Task: estimate the HSE06 result for the (01-12) rhombohedral Rb5InPb8 surface [R-3m, #166] (terminated by RbPb over Rb, from the bulk band edges).
Answer: electron affinity 1.92 eV

Task: estimate the HSE06 result for the (001) monoclinic NaNd2OsO6 surface [P21/c, #14] (terminated by a half layer of Nd over O, O, O, NaOs, O, O, O, 2 Nd and O, from the bulk band edges) (remark: 4f levels left out).
Answer: electron affinity 0.92 eV

Q: What does r²SCAN give for the (001) orthorhombic Ba2SiO4 surface (terminated by Ba over 2 O, from the bulk band edges)?
A: The electron affinity is -1.08 eV.

Task: estimate the HSE06 result for the (10-1) monoclinic Lu6Ge4O17 surface [P2/c, #13] (terminated by O (out of LuO3) over O, Ge, Lu, 2 O, LuO2 (out of LuO3) and LuO, from the bulk band edges).
Answer: electron affinity 2.70 eV

Task: estimate the r2SCAN+U result for the (11-1) monoclinic Cu2NiSiO5 surface [C2/m, #12] (terminated by Cu over Cu and O, from the bulk band edges).
Answer: electron affinity 4.41 eV

Q: What does HSE06 give for the (011) triclinic YPSe3S surface [P-1, #2] (terminated by Se (out of YSe) over Se, P, Y (out of YSe) and S, from the bulk band edges)?
A: The electron affinity is 4.34 eV.

Q: What does HSE06 give for the (112) scheelite ScVO4 surface (terminated by O over 2 O, from the bulk band edges)?
A: The electron affinity is 4.66 eV.

Q: What does r2SCAN+rVV10 give for the (112) cristobalite-like GeSe2 surface [I-42d, #122] (terminated by 0.5 Se (out of 2 Se) over Ge, from the bulk band edges)?
A: The electron affinity is 3.93 eV.

Q: What does HSE06 give for the (010) orthorhombic ordered Mg0.5Zn0.5S surface [Pna21, #33] (terminated by MgZnS2 over MgZnS2, pattern: 1 of 2 that end so, from the bulk band edges)?
A: The electron affinity is 2.98 eV.

Task: estimate the HSE06 result for the (010) triclinic Rb2Pb4O7 surface [P-1, #2] (terminated by Rb2PbO2 over O, from the bulk band edges).
Answer: electron affinity 2.90 eV

Q: What does HSE06 give for the (010) surface of C4H16I4N2O2Pb [P21/c] (ending in H over HI, from the bulk band edges)?
A: The electron affinity is 3.29 eV.

Task: estimate the HSE06 result for the (001) monoclinic Ca2FeMoO6 surface [P21/c, #14] (terminated by 2 O over FeMo, from the bulk band edges).
Answer: electron affinity 3.74 eV

Q: What does HSE06 give for the (110) surface of Mg2RuO4 [P4122] (ending in half a plane of Mg over Mg2Ru2O6, from the bulk band edges)?
A: The electron affinity is 3.90 eV.

Q: What does HSE06 give for the (010) surface of Sn3GeO8 [Immm] (ending in 2 O over Sn3GeO4, from the bulk band edges)?
A: The electron affinity is 6.29 eV.

Task: estimate the HSE06 result for a (110) slab of triclinic LaNiO2(O2) [P-1, #2] (terminated by O over O and LaNi, from the bulk band edges).
Answer: electron affinity 3.80 eV

Task: estimate the HSE06 result for the (102) triclinic C7H6CuMo2N4O7 surface [P-1, #2] (terminated by O over O and OH, from the bulk band edges).
Answer: electron affinity 4.62 eV

Task: estimate the HSE06 result for the (010) orthorhombic Ag2ZnI4 surface [Pmn21, #31] (terminated by 2 I over Zn, from the bulk band edges).
Answer: electron affinity 3.80 eV

Task: estimate the HSE06 result for the (110) surface of NaBeB3O6 [Pna21] (ending in O over Na, from the bulk band edges).
Answer: electron affinity 1.51 eV

Task: estimate the r²SCAN result for the (010) surface of YAgSe2 [P212121] (ending in Se over Se and YAg, from the bulk band edges).
Answer: electron affinity 4.41 eV

Q: What does HSE06 give for the (210) cubic ordered AlSb0.75As0.25 surface [P-43m, #215] (terminated by Al over 2 Sb, from the bulk band edges)?
A: The electron affinity is 3.69 eV.

Task: estimate the r²SCAN result for the (011) orthorhombic Ga2GeO5 surface [Pnnm, #58] (terminated by O over GaO2, from the bulk band edges).
Answer: electron affinity 4.59 eV

Task: estimate the HSE06 result for the (11-1) thortveitite-type Zn2P2O7 surface (terminated by a half layer of O over a half layer of O and P, from the bulk band edges).
Answer: electron affinity 4.18 eV

Q: What does r²SCAN give for the (130) surface of BaPbSi2O6 [Cmcm] (ending in 2 O (out of Si2O2) over O, 2 Si (out of Si2O2) and Pb, from the bulk band edges)?
A: The electron affinity is 2.01 eV.

Task: estimate the r2SCAN+U result for the (10-11) surface of MgNi4O8 [R-3m] (ending in O over O and MgNi2, from the bulk band edges).
Answer: electron affinity 6.00 eV